Formula  Symmetry  System  Functional  Remark  Result
Bi4AlGa3  P-43m  -  hybrid DFT (HSE06)  -  density 6.93 g/cm³; energy above competing phases 4 meV/atom
Pb2P3O10  Cm  -  G0W0@r2SCAN  -  narrowing of the bands at the Fermi level by G0W0 from r2SCAN -7 %; occupied bandwidth by G0W0 from r2SCAN 9.03 eV; quasiparticle weight Z at the Fermi level by G0W0 from r2SCAN 0.481
V4MgCu3O14  P1  (0 0 1) facet  r2SCAN+U  may be polar  surface energy 0.7 J/m2
AlSc3O6  R-3  -  r2SCAN+rVV10  -  density 3.92 g/cm³; energy above competing phases -1 meV/atom; cohesive energy 7.13 eV/atom
WBe4O7  F-43m  -  r2SCAN, from the elastic constants  -  longitudinal sound speed of a polycrystal 8.60 km/s; shear sound speed of a polycrystal 4.85 km/s; Debye temperature from the elastic constants 766 K
ferric molybdate  Pbcn  -  harmonic phonons (r2SCAN+U, with PBEsol+U's Born charges)  -  lowest optical phonon at Γ (negative if imaginary) by r2SCAN+U 17 cm⁻¹; highest phonon at Γ without the LO shift by r2SCAN+U 1002 cm⁻¹; lowest phonon among the waves that double the cell (negative if imaginary) by r2SCAN+U 20 cm⁻¹; most imaginary phonon (negative, or 0 if there is none) by r2SCAN+U 0 cm⁻¹; top of the phonon spectrum by r2SCAN+U 1003 cm⁻¹; mean phonon frequency by r2SCAN+U 385 cm⁻¹
Rh5ZrY4  P4/mmm  -  isotropic Eliashberg theory in r2SCAN  -  superconducting temperature by isotropic Eliashberg theory in r2SCAN, with any correction for spin-orbit coupling 0.0 K
Sr6N3I2Br  P-3m1  -  DFT (r2SCAN)  -  net moment 0.0 μB/atom
RhCu4  R-3m  -  DFT (r2SCAN)  -  bulk modulus 183 GPa
Pr2Pt3Si5  Ibam  -  DFT (r2SCAN)  4f levels left out  calculated band gap 0.0 eV
Nb2Mn3Ir  P63/mmc  (10-10) surface  DFT (r2SCAN)  -  work function 4.0 eV
Sn4Al2Sr3  C2/m  -  DFT (r2SCAN)  -  calculated band gap 0.0 eV
CuSbS  Pmn21  -  DFT (r2SCAN)  -  density 6.12 g/cm³; energy above competing phases 105 meV/atom; cohesive energy 3.27 eV/atom; states at Fermi level 0.35 per eV per atom
AlNiTa  Amm2  (1 0 0) facet  DFT (r2SCAN)  -  surface energy 2.3 J/m2
BiY5P4  R-3m  -  r2SCAN+rVV10  -  density 5.34 g/cm³; energy above competing phases 19 meV/atom; cohesive energy 5.57 eV/atom; states at Fermi level 0.17 per eV per atom
MgCrF6  R-3  -  DFT (r2SCAN)  -  density 3.29 g/cm³; energy above competing phases -41 meV/atom; cohesive energy 4.48 eV/atom
Ta2Se3  P21/m  -  r2SCAN+rVV10  -  volume 20 Å³/atom
GeSiTe3  R-3  -  hybrid DFT (HSE06)  -  net moment 0.0 μB/atom
ZnRh3B  Pm-3m  -  DFT (r2SCAN)  -  density 9.73 g/cm³; cohesive energy 5.02 eV/atom; states at Fermi level 0.736 per eV per atom
Mo4Y2O15  P21/c  -  Meep, on r2SCAN with the gap of HSE06  -  efficiency of a flat lens's zone at 633 nm 25.9 %
Pd9Mn7  I4/mmm  -  DFT (r2SCAN)  -  shear modulus 67 GPa; Young's modulus 175 GPa
Ca2IrO5  Pnma  -  DFT (r2SCAN)  -  largest atomic moment 1.02 μB; magnetisation 0.00 T; lead of parallel spins over the best other order -68 meV per magnetic atom
ZnHgO2  R-3m  -  hybrid DFT (HSE06)  -  calculated least direct gap 2.32 eV; calculated band gap with spin-orbit coupling 2.29 eV
Ga4SbAs3  P-43m  -  r2SCAN+rVV10, harmonic  -  root-mean-square displacement of Sb along one axis at 298 K by r2SCAN with dispersion forces 0.0886 Å